Computed values

compound, system, functional, remark, result
Ba + Pt system (two neutral atoms in free space), "lowest-energy state found, with respect to the isolated atoms", scalar-relativistic LDA, not checked against measurements, energy relative to the separated atoms at R = 0.9 Å 537.5 eV; energy relative to the separated atoms at R = 1 Å 332.3 eV; energy relative to the separated atoms at R = 1.1 Å 205.9 eV
Cl + Cu system (two neutral atoms in free space), "lowest-energy state found, with respect to the isolated atoms", scalar-relativistic LDA, not checked against measurements, energy relative to the separated atoms at R = 0.2 Å 9300.6 eV; energy relative to the separated atoms at R = 0.25 Å 5796.6 eV; energy relative to the separated atoms at R = 0.3 Å 3746.3 eV; energy relative to the separated atoms at R = 0.35 Å 2507.3 eV; energy relative to the separated atoms at R = 0.4 Å 1746.6 eV; energy relative to the separated atoms at R = 0.45 Å 1264.7 eV
pair of neutral Ge atoms in vacuum, "lowest-energy state found, with respect to the isolated atoms", scalar-relativistic CCSD(T), not checked against measurements, energy relative to the separated atoms at R = 0.7 Å 529.8 eV; energy relative to the separated atoms at R = 0.8 Å 297.4 eV; energy relative to the separated atoms at R = 0.9 Å 170.9 eV; energy relative to the separated atoms at R = 1 Å 102.1 eV; energy relative to the separated atoms at R = 1.1 Å 62.81 eV; energy relative to the separated atoms at R = 1.2 Å 39.23 eV
an isolated pair of neutral Cs and Tl atoms, "lowest electronic state found, relative to the separate atoms", scalar-relativistic CCSD(T), not checked against measurements, energy relative to the separated atoms at R = 0.45 Å 6565.5 eV; energy relative to the separated atoms at R = 0.5 Å 4779.1 eV; energy relative to the separated atoms at R = 0.6 Å 2684.4 eV; energy relative to the separated atoms at R = 0.7 Å 1567.0 eV; energy relative to the separated atoms at R = 0.8 Å 964.0 eV; energy relative to the separated atoms at R = 0.9 Å 608.6 eV
Mn + In system (two neutral atoms in free space), "lowest-energy state found, with respect to the isolated atoms", scalar-relativistic r2SCAN, not checked against measurements, energy relative to the separated atoms at R = 0.3 Å 7873.6 eV; energy relative to the separated atoms at R = 0.35 Å 5300.7 eV; energy relative to the separated atoms at R = 0.4 Å 3700.6 eV; energy relative to the separated atoms at R = 0.45 Å 2672.0 eV; energy relative to the separated atoms at R = 0.5 Å 1969.9 eV; energy relative to the separated atoms at R = 0.6 Å 1056.7 eV
Y + Pd system (two neutral atoms in free space), "lowest-energy state found, with respect to the isolated atoms", scalar-relativistic PBE0, not checked against measurements, energy relative to the separated atoms at R = 2.2 Å -2.793 eV
Xe + Ba system (two neutral atoms in free space), "lowest-energy state found, with respect to the isolated atoms", scalar-relativistic CCSD(T), not checked against measurements, energy relative to the separated atoms at R = 0.9 Å 545.1 eV; energy relative to the separated atoms at R = 1 Å 365.9 eV; energy relative to the separated atoms at R = 1.1 Å 254.9 eV; energy relative to the separated atoms at R = 1.2 Å 182.7 eV; energy relative to the separated atoms at R = 1.3 Å 133.5 eV; energy relative to the separated atoms at R = 1.4 Å 98.71 eV
Mg + Ni system (two neutral atoms in free space), "lowest-energy state found, with respect to the isolated atoms", scalar-relativistic MP2, not checked against measurements, energy relative to the separated atoms at R = 1 Å 50.92 eV; energy relative to the separated atoms at R = 1.1 Å 31.75 eV
Te + Os system (two neutral atoms in free space), "lowest-energy state found, with respect to the isolated atoms", scalar-relativistic LDA, not checked against measurements, energy relative to the separated atoms at R = 0.9 Å 485.6 eV; energy relative to the separated atoms at R = 1 Å 306.9 eV; energy relative to the separated atoms at R = 1.1 Å 196.2 eV
Ne + Ta system (two neutral atoms in free space), "lowest-energy state found, with respect to the isolated atoms", scalar-relativistic PBE0, "not checked against measurements; lacks spin-orbit coupling, which matters here", energy relative to the separated atoms at R = 2.4 Å 0.351 eV; energy relative to the separated atoms at R = 2.6 Å 0.213 eV; energy relative to the separated atoms at R = 2.8 Å 0.127 eV; energy relative to the separated atoms at R = 3 Å 0.072 eV
N + Al system (two neutral atoms in free space), "lowest-energy state found, with respect to the isolated atoms", scalar-relativistic Hartree-Fock, not checked against measurements, energy relative to the separated atoms at R = 0.3 Å 985.7 eV; energy relative to the separated atoms at R = 0.35 Å 684.7 eV; energy relative to the separated atoms at R = 0.4 Å 484.6 eV; energy relative to the separated atoms at R = 0.45 Å 349.7 eV; energy relative to the separated atoms at R = 0.5 Å 257.4 eV; energy relative to the separated atoms at R = 0.6 Å 148.1 eV
an isolated pair of neutral Co and La atoms, "lowest electronic state found, relative to the separate atoms", scalar-relativistic CCSD(T), not checked against measurements, energy relative to the separated atoms at R = 1 Å 136.4 eV; energy relative to the separated atoms at R = 1.1 Å 80.11 eV; energy relative to the separated atoms at R = 1.2 Å 47.01 eV
Cu + I system (two neutral atoms in free space), "lowest-energy state found, with respect to the isolated atoms", scalar-relativistic Hartree-Fock, not checked against measurements, energy relative to the separated atoms at R = 2.2 Å -1.454 eV
an isolated pair of neutral Te and Ta atoms, "lowest electronic state found, relative to the separate atoms", scalar-relativistic Hartree-Fock, "not checked against measurements; lacks spin-orbit coupling, which matters here", energy relative to the separated atoms at R = 1.1 Å 198.3 eV; energy relative to the separated atoms at R = 1.2 Å 133.2 eV; energy relative to the separated atoms at R = 1.3 Å 89.76 eV; energy relative to the separated atoms at R = 1.4 Å 61.08 eV; energy relative to the separated atoms at R = 1.5 Å 41.09 eV; energy relative to the separated atoms at R = 1.6 Å 27.38 eV
Ne + Bi system (two neutral atoms in free space), "lowest-energy state found, with respect to the isolated atoms", scalar-relativistic CCSD(T), "not checked against measurements; lacks spin-orbit coupling, which matters here", energy relative to the separated atoms at R = 2.6 Å 0.478 eV; energy relative to the separated atoms at R = 2.8 Å 0.256 eV; energy relative to the separated atoms at R = 3 Å 0.133 eV; energy relative to the separated atoms at R = 3.25 Å 0.055 eV; energy relative to the separated atoms at R = 3.5 Å 0.019 eV
O + Hf system (two neutral atoms in free space), "lowest-energy state found, with respect to the isolated atoms", scalar-relativistic r2SCAN, not checked against measurements, energy relative to the separated atoms at R = 0.2 Å 9077.0 eV; energy relative to the separated atoms at R = 0.25 Å 5535.7 eV; energy relative to the separated atoms at R = 0.3 Å 3591.7 eV; energy relative to the separated atoms at R = 0.35 Å 2399.1 eV; energy relative to the separated atoms at R = 0.4 Å 1646.6 eV; energy relative to the separated atoms at R = 0.45 Å 1163.5 eV
Cr + Sb system (two neutral atoms in free space), "lowest-energy state found, with respect to the isolated atoms", scalar-relativistic ωB97M-V, not checked against measurements, energy relative to the separated atoms at R = 0.3 Å 7860.8 eV; energy relative to the separated atoms at R = 0.35 Å 5302.8 eV; energy relative to the separated atoms at R = 0.4 Å 3717.3 eV; energy relative to the separated atoms at R = 0.45 Å 2694.9 eV; energy relative to the separated atoms at R = 0.5 Å 1983.9 eV; energy relative to the separated atoms at R = 0.6 Å 1074.6 eV
Ne + Tl system (two neutral atoms in free space), "lowest-energy state found, with respect to the isolated atoms", scalar-relativistic PBE0, "not checked against measurements; lacks spin-orbit coupling, which matters here", energy relative to the separated atoms at R = 1.5 Å 12.45 eV; energy relative to the separated atoms at R = 1.6 Å 8.298 eV; energy relative to the separated atoms at R = 1.8 Å 3.782 eV; energy relative to the separated atoms at R = 2 Å 1.765 eV; energy relative to the separated atoms at R = 2.2 Å 0.831 eV; energy relative to the separated atoms at R = 2.4 Å 0.387 eV
O + Y system (two neutral atoms in free space), "lowest-energy state found, with respect to the isolated atoms", scalar-relativistic Hartree-Fock, not checked against measurements, energy relative to the separated atoms at R = 0.15 Å 10310.9 eV; energy relative to the separated atoms at R = 0.2 Å 6044.9 eV; energy relative to the separated atoms at R = 0.25 Å 3865.9 eV; energy relative to the separated atoms at R = 0.3 Å 2547.4 eV; energy relative to the separated atoms at R = 0.35 Å 1735.7 eV; energy relative to the separated atoms at R = 0.4 Å 1222.5 eV
an isolated pair of neutral Mg and Y atoms, "lowest electronic state found, relative to the separate atoms", scalar-relativistic Hartree-Fock, not checked against measurements, energy relative to the separated atoms at R = 3 Å 0.406 eV
Cs + Hg system (two neutral atoms in free space), "lowest-energy state found, with respect to the isolated atoms", scalar-relativistic MP2, not checked against measurements, energy relative to the separated atoms at R = 1 Å 376.4 eV; energy relative to the separated atoms at R = 1.1 Å 242.1 eV; energy relative to the separated atoms at R = 1.2 Å 158.4 eV; energy relative to the separated atoms at R = 1.3 Å 105.5 eV; energy relative to the separated atoms at R = 1.4 Å 71.54 eV; energy relative to the separated atoms at R = 1.5 Å 49.22 eV
an isolated pair of neutral Cu and Rh atoms, "lowest electronic state found, relative to the separate atoms", scalar-relativistic ωB97M-V, not checked against measurements, energy relative to the separated atoms at R = 1.3 Å 29.60 eV; energy relative to the separated atoms at R = 1.4 Å 17.97 eV; energy relative to the separated atoms at R = 1.5 Å 10.67 eV; energy relative to the separated atoms at R = 1.6 Å 6.051 eV; energy relative to the separated atoms at R = 1.8 Å 1.080 eV; energy relative to the separated atoms at R = 2 Å -1.098 eV
Sb + W system (two neutral atoms in free space), "lowest-energy state found, with respect to the isolated atoms", scalar-relativistic Hartree-Fock, not checked against measurements, energy relative to the separated atoms at R = 0.4 Å 8270.5 eV; energy relative to the separated atoms at R = 0.45 Å 5711.6 eV; energy relative to the separated atoms at R = 0.5 Å 4072.5 eV; energy relative to the separated atoms at R = 0.6 Å 2226.2 eV; energy relative to the separated atoms at R = 0.7 Å 1278.2 eV; energy relative to the separated atoms at R = 0.8 Å 755.5 eV
Nb + Bi system (two neutral atoms in free space), "lowest-energy state found, with respect to the isolated atoms", scalar-relativistic PBE0, "not checked against measurements; lacks spin-orbit coupling, which matters here", energy relative to the separated atoms at R = 1.1 Å 197.3 eV; energy relative to the separated atoms at R = 1.2 Å 132.6 eV; energy relative to the separated atoms at R = 1.3 Å 90.17 eV; energy relative to the separated atoms at R = 1.4 Å 61.21 eV; energy relative to the separated atoms at R = 1.5 Å 41.35 eV; energy relative to the separated atoms at R = 1.6 Å 27.15 eV
Sr + Os system (two neutral atoms in free space), "lowest-energy state found, with respect to the isolated atoms", scalar-relativistic Hartree-Fock, "not checked against measurements; lacks spin-orbit coupling, which matters here", energy relative to the separated atoms at R = 1.8 Å 7.839 eV; energy relative to the separated atoms at R = 2 Å 4.339 eV; energy relative to the separated atoms at R = 2.2 Å 2.416 eV
B + Pt system (two neutral atoms in free space), "lowest-energy state found, with respect to the isolated atoms", scalar-relativistic ωB97M-V, "not checked against measurements; lacks spin-orbit coupling, which matters here", energy relative to the separated atoms at R = 0.8 Å 116.7 eV; energy relative to the separated atoms at R = 0.9 Å 66.26 eV; energy relative to the separated atoms at R = 1 Å 36.80 eV; energy relative to the separated atoms at R = 1.1 Å 19.30 eV; energy relative to the separated atoms at R = 1.2 Å 8.755 eV; energy relative to the separated atoms at R = 1.3 Å 2.362 eV
an isolated pair of neutral N and Rb atoms, "lowest electronic state found, relative to the separate atoms", scalar-relativistic r2SCAN, not checked against measurements, energy relative to the separated atoms at R = 1 Å 43.02 eV; energy relative to the separated atoms at R = 1.1 Å 25.65 eV; energy relative to the separated atoms at R = 1.2 Å 15.48 eV; energy relative to the separated atoms at R = 1.3 Å 9.518 eV; energy relative to the separated atoms at R = 1.4 Å 6.000 eV; energy relative to the separated atoms at R = 1.5 Å 3.901 eV
C + La system (two neutral atoms in free space), "lowest-energy state found, with respect to the isolated atoms", scalar-relativistic CCSD(T), "not checked against measurements; less sure, as one determinant describes the pair poorly", energy relative to the separated atoms at R = 0.3 Å 2557.9 eV; energy relative to the separated atoms at R = 1.1 Å 34.27 eV
S + Kr system (two neutral atoms in free space), "lowest-energy state found, with respect to the isolated atoms", scalar-relativistic Hartree-Fock, not checked against measurements, energy relative to the separated atoms at R = 0.2 Å 10729.5 eV; energy relative to the separated atoms at R = 0.25 Å 6592.8 eV; energy relative to the separated atoms at R = 0.3 Å 4287.3 eV; energy relative to the separated atoms at R = 0.35 Å 2944.9 eV; energy relative to the separated atoms at R = 0.4 Å 2121.8 eV; energy relative to the separated atoms at R = 0.45 Å 1574.8 eV
an isolated pair of neutral N and Ne atoms, "lowest electronic state found, relative to the separate atoms", scalar-relativistic PBE0, not checked against measurements, energy relative to the separated atoms at R = 0.3 Å 767.3 eV; energy relative to the separated atoms at R = 0.35 Å 538.2 eV; energy relative to the separated atoms at R = 0.4 Å 381.5 eV; energy relative to the separated atoms at R = 0.45 Å 273.3 eV; energy relative to the separated atoms at R = 0.5 Å 197.9 eV; energy relative to the separated atoms at R = 0.6 Å 107.1 eV
P + K system (two neutral atoms in free space), "lowest-energy state found, with respect to the isolated atoms", scalar-relativistic CCSD(T), not checked against measurements, energy relative to the separated atoms at R = 0.6 Å 418.8 eV; energy relative to the separated atoms at R = 0.7 Å 275.8 eV; energy relative to the separated atoms at R = 0.8 Å 189.5 eV; energy relative to the separated atoms at R = 0.9 Å 128.3 eV; energy relative to the separated atoms at R = 1 Å 83.52 eV; energy relative to the separated atoms at R = 1.1 Å 54.00 eV
Ar + Zn system (two neutral atoms in free space), "lowest-energy state found, with respect to the isolated atoms", scalar-relativistic CCSD(T), not checked against measurements, energy relative to the separated atoms at R = 3 Å 0.164 eV; energy relative to the separated atoms at R = 3.25 Å 0.078 eV; energy relative to the separated atoms at R = 3.5 Å 0.035 eV